First-principles data

rev-vdW-DF2 predicts that the reaction Al(C2H5)2(acac)* → Al(C2H5)(acac)* + C2H5* on Al/Sc-terminated Al3Sc(111) (acac: acetylacetonate) has an Al–C distance in the transition state, breaking bond of 2.73 Å, a magnitude of the TS imaginary frequency with the slab atoms held fixed of 260 cm⁻¹, a net QTAIM charge on the adsorbate in the transition state of -2.21 e and a ZPE(TS) − ZPE(reactant state) of -0.05 eV.